DFT results

At the DFT-PBEsol level, GaNaSe₂ in I4/mcm shows a lowest zone-center optical phonon frequency (negative if imaginary) of 74.78 cm^-1. At the PBE+D3(BJ) level, MoS₂Se₂W in P3m1 (under biaxial strain of +2% in the (0001) plane) shows a lowest zone-center optical phonon frequency (negative if imaginary) of 18.06 cm^-1. At the AM05 level, ZnCd3Se2Te2 in P3m1 shows a lowest zone-center optical phonon frequency (negative if imaginary) of 23.32 cm^-1. At the DFT-PBE level, TiSiC2 in P63mc (+0.8% biaxial strain in the (11-20) plane) shows a lowest zone-center optical phonon frequency (negative if imaginary) of 80.47 cm^-1. At the PBE+D3(BJ) level, CdI2-type HfSe₂ ((0001) in-plane biaxial strain of +1%, no out-of-plane cell relaxation) shows a lowest zone-center optical phonon frequency (negative if imaginary) of 98.81 cm^-1. According to DFT (LDA), As₂MgNa₂Zn in P-4m2 ((001) in-plane biaxial strain of +2%, no out-of-plane cell relaxation) has a lowest zone-center optical phonon frequency (negative if imaginary) of 96.75 cm^-1. At the DFT-PBE level, O₂Si in Imma (under biaxial strain of -0.8% in the (100) plane) shows a lowest zone-center optical phonon frequency (negative if imaginary) of -80.09 cm^-1. According to PET-OMat-S (machine-learned potential), CSn in P3m1 has a lowest zone-center optical phonon frequency (negative if imaginary) of 67.39 cm^-1. According to DFT-PBEsol, CuAu-ordered InGaSb2 in P-4m2 (+1.8% shear strain between [110] and [001]) has a lowest zone-center optical phonon frequency (negative if imaginary) of 41.68 cm^-1. According to MACE-MPA-0 (machine-learned potential), HfNbTi2O8 in Pmmm has a lowest zone-center optical phonon frequency (negative if imaginary) of -240.3 cm^-1. At the DFT-PBEsol level, GeSi₂ in Imm2 (under biaxial strain of +0.8% in the (001) plane) shows a lowest zone-center optical phonon frequency (negative if imaginary) of 98.17 cm^-1. At the MACE-MPA-0 (machine-learned potential) level, ordered Mg₀.₆Zn₀.₄Se in C2/m shows a lowest zone-center optical phonon frequency (negative if imaginary) of 32.35 cm^-1. According to PET-OMat-S (machine-learned potential), Co₂FeMn in C2/m has a lowest zone-center optical phonon frequency (negative if imaginary) of 151.7 cm^-1. According to SevenNet-0 (machine-learned potential), C₂InLa₆Mg in P4/mmm has a lowest zone-center optical phonon frequency (negative if imaginary) of 38.70 cm^-1. According to PET-MAD-S 1.6 (machine-learned potential), ordered Na₀.₅Li₀.₅Cl in P4/mmm has a lowest zone-center optical phonon frequency (negative if imaginary) of 40.60 cm^-1. According to DFT-r2SCAN, AsGePt in F-43m has a lowest zone-center optical phonon frequency (negative if imaginary) of 155.6 cm^-1. At the PBE+D3(BJ) level, 3R-MoSe₂ (under biaxial strain of -1.5% in the (0001) plane) shows a lowest zone-center optical phonon frequency (negative if imaginary) of 169.6 cm^-1. According to PBE+D4, AlN ((0001) in-plane biaxial strain of +3.6%, no out-of-plane cell relaxation) has a lowest zone-center optical phonon frequency (negative if imaginary) of 244.5 cm^-1 and a mean high-frequency relative permittivity of 4.650. Experimentally, unstrained AlN (P63mc) has an electronic permittivity of 4.6. At the PET-OMat-S+D3(BJ) (machine-learned potential) level, a 2D form of ordered W₀.₅Mo₀.₅S₂ (uniaxial strain εxx = +0.8%, x ∥ shortest lattice vector) shows a lowest zone-center optical phonon frequency (negative if imaginary) of 145.6 cm^-1. According to PET-OMat-S (machine-learned potential), Al₂B₂N₃Sb in Cm has a lowest zone-center optical phonon frequency (negative if imaginary) of 12.11 cm^-1. According to DFT-PBEsol, Al₂Cl₈KRb in Cmmm has a lowest zone-center optical phonon frequency (negative if imaginary) of -58.21 cm^-1, a mean high-frequency relative permittivity of 2.968 and a zero-frequency electronic refractive index (directional average) of 1.723. At the DFT-PBE level, O₄TiW in Cmmm shows a lowest zone-center optical phonon frequency (negative if imaginary) of 141.7 cm^-1. According to MACE-MPA-0+D3(BJ) (machine-learned potential), Ca2TiSnO6 in P4mm has a lowest zone-center optical phonon frequency (negative if imaginary) of -32.21 cm^-1. According to optB88-vdW, LaSc in P4/mmm has a lowest zone-center optical phonon frequency (negative if imaginary) of 147.6 cm^-1.